With DFT-r2SCAN, we obtain for Ge_Zr in a-Zr₄₁Si₁₁N₄₈ (arithmetic mean over sites) (remark: not checked against measurements; a learned potential made the glass; other atoms move most in some hops; sites were chosen for an easy hop of the host's atom) an Em into a neighbouring V_Zr of 1.15 eV.